compound; case; method; remark; result
acetic acid adsorbed on bare MgO(100); coverage 0.71 per nm², intact; RPBE-D3//r2SCAN+rVV10; at best metastable, as a reacted form is lower in r2SCAN+rVV10; E_ads (negative for stable adsorption) -0.52 eV
bare α-Al2O3(0001); ordered monolayer of the sulfonic acid C10H5F17O3S (R-SO3H → RSO3* + H*, R = 1H,1H,2H,2H-perfluorodecyl, H* on a surface anion), 3.41 molecules per nm², 2 per cell; optB88-vdW on rev-vdW-DF2 geometries; not checked against measurements; reaction energy per molecule relative to the uncoated surface and gas-phase molecules (negative = favorable) -4.08 eV